Computed values

| formula | symmetry | functional | remark | E_form [eV per atom] | observed |
|---|---|---|---|---|---|
| PbFe2I6 (lead iron iodide) | C2/m, No. 12 | r²SCAN+rVV10 | - | -0.7 | PbFe2I6 (phase not stated): formation enthalpy -425.1 kJ/mol, or -0.4895 eV/atom |
| ordered HgS0.25Se0.75 | R-3m, No. 166 | DFT-HSE06 | - | -0.1 | - |
| NbSi5C6 | P3m1, No. 156 | r²SCAN+D3(BJ)-ATM | - | -0.2 | - |
| ordered HgSe0.75Te0.25 | Cm, No. 8 | DFT (LDA) | doubtful: it includes the strain energy of another functional's geometry | -0.2 | - |
| Ga2GeSb2Te7 | P-3m1, No. 164 | rVV10 | - | -0.1 | - |
| Pt3S4Te2 | C2/m, No. 12 | HSE06+D3(BJ) | doubtful: it relaxed to a cell whose proportions differ from the given one's by over 8% | -0.5 | - |
| V2Nb3N5 (vanadium niobium nitride) | P-6m2, No. 187 | DFT-r2SCAN | - | -1.3 | - |
| TlAsTe2 | R3m | PET-OMAD-S (machine-learned potential) | - | -0.1 | - |
| Pd2NiSi6 | P-3m1 | rSCAN | - | -0.2 | - |
| NaMnSe2 | I-4m2 | DFT-r2SCAN | - | -0.9 | - |
| Al3PAsSb | C2221 | DFT-r2SCAN | - | -0.5 | - |
| Hg5ZnSe2Te4 | P3m1, No. 156 | r²SCAN+rVV10 | - | -0.2 | - |
| ordered Ba0.5Sr0.5Ga2O4 | P-31m, No. 162 | DFT-r2SCAN | - | -2.5 | - |
| CaYS2 | P4/mmm | DFT-HSE06 | doubtful: it includes the strain energy of another functional's geometry | -2.2 | - |
| ordered InSeBr0.5I0.5 | Cm, No. 8 | SCAN+rVV10 | - | -0.8 | - |
| Sc2Se3 (scandium sesquiselenide) | P-3m1, No. 164 | HSE06+D3(BJ) | doubtful: it includes the strain energy of another functional's geometry | -1.9 | - |
| V2MoTe6 (vanadium molybdenum telluride) | C2/m, No. 12 | vdW-DF-C09 | - | -0.3 | - |
| ordered Mg0.4Zn0.6Se0.6Te0.4 | R3m, No. 160 | MACE-MPA-0+D3(BJ) (machine-learned potential) | - | -0.7 | - |
| AlSBr | P3m1 | rev-vdW-DF2 | - | -1.3 | - |
| intermetallic Y3Zr | Pmm2, No. 25 | PET-OMAD-S (machine-learned potential) | - | 0.1 | - |
| intermetallic TaWPt6 | P-6m2, No. 187 | DFT (LDA) | - | -0.5 | - |
| MnAlTe (manganese aluminum telluride) | F-43m, No. 216 | MACE-MPA-0 (machine-learned potential) | not the ground state | 0.5 | - |
| W2VSi2Ge | Cmmm, No. 65 | optPBE-vdW | - | 0.2 | - |
| LaAg4Ga2 | I4/mmm | DFT-r2SCAN | - | -0.2 | - |
| InGaAlP3 (indium gallium aluminum phosphide) | P3m1, No. 156 | DFT-r2SCAN | - | -0.5 | - |
| intermetallic Cr5Cu | Cmmm, No. 65 | PET-OMat-S (machine-learned potential) | - | 0.2 | - |
| ordered PbHf0.5Zr0.5O3 | Imm2, No. 44 | MACE-MPA-0 (machine-learned potential) | - | -2.6 | - |
| Ti2CoSi (titanium cobalt silicide) | F-43m, No. 216 | SevenNet-l3i5 (machine-learned potential) | - | -0.4 | - |
| Sr2PtSe (strontium platinum selenide) | P4/mmm, No. 123 | MS2 | doubtful: it includes the strain energy of another functional's geometry | -1.2 | - |
| Ga4Al2As5P | Cm, No. 8 | DFT-r2SCAN | - | -0.5 | - |
| MnCuF6 (manganese copper fluoride) | R-3, No. 148 | DFT (LDA) | not the ground state; doubtful: the cell isn't fully relaxed | -2.2 | - |
| Ga5BN6 | P3m1, No. 156 | r²SCAN+SOC | - | -0.6 | - |